First-principles data

Q: What does hybrid DFT (HSE06) give for Zr2Ta3Sc (P-62m)?
A: The volume per atom is 20.6 Å³ per atom.